[r2SCAN] tetragonal Pd3Au (I4/mmm, tetragonal), -2.25% biaxial strain in the (100) plane: density of states N(E) averaged over approximately E_F ± 0.2 eV = 1.413 states/eV per atom, ⟨v_F⟩ = 2.496 10⁵ m/s, strain energy per atom = 5.137 meV/atom, mean in-plane stress σ_∥ (positive = tensile) = -2.705 GPa
[HSE06] cubic Pd3In (Pm-3m, cubic), +2% uniaxial strain along [001]: density of states N(E) averaged over approximately E_F ± 0.2 eV = 0.453 states/eV per atom, ⟨v_F⟩ = 5.687 10⁵ m/s, strain energy per atom = 0.793 meV/atom, σ_uniaxial (tensile > 0) = 0.754 GPa
[PBEsol] orthorhombic TaNb2Mn (Immm, orthorhombic): density of states N(E) averaged over approximately E_F ± 0.2 eV = 0.627 states/eV per atom, ⟨v_F⟩ = 5.177 10⁵ m/s
[PBEsol] Ta4NiAl (I422), on the lattice of Zr4NiAl: density of states N(E) averaged over approximately E_F ± 0.2 eV = 0.990 states/eV per atom, Drude plasma energy ħω_p averaged over directions = 2.587 eV, ab-plane unscreened plasma frequency = 2.298 eV, ω_p ∥ c = 3.084 eV, (ρλ)_avg over directions = 16.61 10⁻¹⁶ Ω m², basal-plane ρλ = 19.82 10⁻¹⁶ Ω m²
[r2SCAN] tetragonal ZrTiPd (P4/nmm, tetragonal): density of states N(E) averaged over approximately E_F ± 0.2 eV = 0.796 states/eV per atom
[LDA] orthorhombic AuAgIn3Sn (Pmm2, orthorhombic), at 3 GPa: density of states N(E) averaged over approximately E_F ± 0.2 eV = 0.361 states/eV per atom
[vdW-DF-cx] cubic La2IrRh (Fm-3m, cubic): density of states N(E) averaged over approximately E_F ± 0.2 eV = 0.544 states/eV per atom
[r2SCAN+rVV10] monoclinic Pd2B (C2/m, monoclinic), on the lattice of Ni2B: density of states N(E) averaged over approximately E_F ± 0.2 eV = 0.215 states/eV per atom
[PBEsol] V2Ru (P-3m1): density of states N(E) averaged over approximately E_F ± 0.2 eV = 0.575 states/eV per atom, Voigt–Reuss–Hill shear modulus = 115.7 GPa, Young's modulus (Voigt–Reuss–Hill average) = 302.0 GPa, elastic modulus C11 = 402.6 GPa, elastic modulus C12 = 176.7 GPa, elastic modulus C13 = 193.3 GPa
[MS1] CaCuPtSi2 (I-4m2): density of states N(E) averaged over approximately E_F ± 0.2 eV = 0.427 states/eV per atom
[OFR2] hexagonal Ba2HgAuAs2 (P-6m2, hexagonal): density of states N(E) averaged over approximately E_F ± 0.2 eV = 0.682 states/eV per atom
[vdW-DF] SrIrNiB2 (I-4m2): density of states N(E) averaged over approximately E_F ± 0.2 eV = 0.392 states/eV per atom